Computed values

| Crystal | Symmetry | Functional | Remark | Energy of mixing from Sc2Se2Te and Sc2Se2S in the Immm structure [meV/atom] |
|---|---|---|---|---|
| Sc4Se4TeS | C2/m, no. 12 | WC | doubtful: it includes the strain energy of another functional's geometry | 25.99 |